Computed values

crystal  space group  system  theory  remark  result
β-Si3N4(0001) terminated by 6.0 OH and 6.0 NH per nm², after substitution of 4.0 OH per nm² by Cl  -  surface unit cell of 1.50 nm²  r2SCAN+rVV10  the starting surface has a lower form  mean QTAIM (Bader) atomic charge of added Cl bonded to 1 Si -0.79 e; r(Cl-Si), average bond length for added Cl atoms bonded to 1 Si 2.071 angstrom
the gas-phase reaction InEtCl2 → InEtCl + Cl  -  -  a collision-limit estimate on CCSD(T)//PBE0-D3(BJ)  not checked against measurements  log10 of an upper bound on the high-pressure rate constant in s⁻¹ at 200 °C -23.9; log10 of an upper bound on the high-pressure rate constant in s⁻¹ at 300 °C -16.7; log10 of an upper bound on the high-pressure rate constant in s⁻¹ at 400 °C -11.6
Ta substituting for Al at the Σ3 (111)[1-10] symmetric tilt grain boundary in RhAl with the CsCl structure  -  one segregated atom for every 0.61 nm² of boundary  DFT (PBEsol)  not checked against measurements; the fracture surfaces are metastable  change in ideal work of separation per segregant atom, Rice-Wang thermodynamic model, segregant at its most favourable site on either fracture surface (negative if embrittling) -0.92 eV
model 3 of the SiO2/Si(001) interface  -  Si atom (bonded to 1 O at 1.64 Å and 3 Si at 2.32 to 2.35 Å; 3.0 Å from the defect's centre; 2.4 Å into the Si from the interface) at a regular Si-Si bond with added H (charge 0; spin moment 1 μB; 0.5 Å into the Si from the interface) in a stack  HSE06 hybrid DFT  one small model of the interface; the passivant doesn't stay bonded at the defect; the named bond stays whole, and another breaks  ground-state intrinsic atomic orbital (IAO) charge on the silicon atom 0.47 e
ε-dititanium nitride  -  r2SCAN-relaxed structure  r2SCAN + Boltzmann transport with a constant mean free path  this method missed its lab check; so anisotropic that a polycrystal's value can lie far from the mean  effective carrier density derived from the magnitude of the averaged Hall coefficient at 295 K 2.70 ×10²² cm⁻³; Hall mobility at 295 K normalized to a 1 nm mean free path 1.79 cm² V⁻¹ s⁻¹
zinc-blende InP  F-43m  H migration by the interstitial mechanism, path: the lowest for long-range travel, charge +1  r2SCAN meta-GGA  it may have changed its form; this method missed its lab check  activation energy for migration in the most favorable orientation, (001) biaxial strain of -2% 0.767 eV
SiHCH3(a) → SiCH3(a) + H(a) on the Si-terminated (110) face of Mo3Si  -  -  rev-vdW-DF2  not checked against measurements  reaction energy at infinite separation of the adsorbed species 0.25 eV
body-centered cubic mercury  -  r2SCAN-relaxed structure  HSE06 hybrid DFT  the lattice has imaginary phonons at 295 K in one or more functionals  ballistic conductance per unit area across the (001) plane 0.348 ×10¹⁵ S/m²; ballistic conductance per unit area across the (110) plane 0.374 ×10¹⁵ S/m²; ballistic conductance per unit area across the (111) plane 0.378 ×10¹⁵ S/m²
the gas-phase dissociative electron attachment e⁻ + MgCl(NHMe) → MgCl + NHMe⁻  -  -  r2SCAN-D4//ωB97X-D3(BJ)  not checked against measurements  thermodynamic threshold (T = 0 K) 2.59 eV
α-cristobalite SiO2(101) surface with 4.9 single silanol groups per nm²  -  C atom (in C4H12NO3Si; bonded to 3 H and Si; one of 2 alike) of the adsorbed product of the step O-SiMe2(NMe2)* + O3 → O-SiMe2(NMeCH2-OOOH)* (earlier: SiMe2(NMe2)2 binds at O-H and loses NMe2 as HNMe2), surface coverage 0.61 nm⁻²  HSE06 ΔSCF on r2SCAN+rVV10 geometries  its lab check passed, but had no case like this; the product may have lower forms  C 1s BE (vs. E_vac of the adsorbate-free surface, one-point calibration to experiment) 289.83 eV
wurtzite ZnO containing 25 at.% cadmium relative to total cations  -  (0001) film, in-plane biaxial strain +2%, a single quasi-random Zn36Cd12O48 configuration  r2SCAN meta-GGA  not checked against measurements  static k value perpendicular to the c-axis at fixed strain 10.09; ε_33^S (static) 11.29
the aqueous cleavage of the Si-O bond of Si(OSi(OH)3)2F-OSi(OH)3 (a cluster model of SiO2) by HF with H3O⁺  -  3 further explicit waters, etchant at 1 mol/L, its parts already together, associative path  PBE0-D3(BJ)/SMD//B3LYP-D4  this method missed its lab check; in ωB97M-V/SMD it lies below a neighboring minimum, so is no barrier from that side  Gibbs free energy of TS2 (Si–O bond cleavage with H transfer) relative to the separated reactants at 25 °C 52.8 kJ/mol